Calculated properties

crystal & case & functional & remark & normal kinetic energy of the Si atom at 4.35 fs [eV] & normal kinetic energy of the Si atom at 9.1 fs [eV] & normal kinetic energy of the Si atom at 13.36 fs [eV] & normal kinetic energy of the Si atom at 19.13 fs [eV] & normal kinetic energy of the Si atom at 25.94 fs [eV] & normal kinetic energy of the Si atom at 32.88 fs [eV] \\
\hline
amorphous SiO2 slab bearing 1.4 free OH groups per square nanometer & recoil ejection of Si from the surface, 23.43 eV Si recoil perpendicular to and away from the surface, site 1.27 Å below the outermost atom, 4 Si–O surface bonds, cell area 1.45 nm², 0 K, one run & r2SCAN molecular dynamics & a learned potential made the glass & 20.35 & 17.24 & 14.35 & 10.66 & 7.09 & 4.60 \\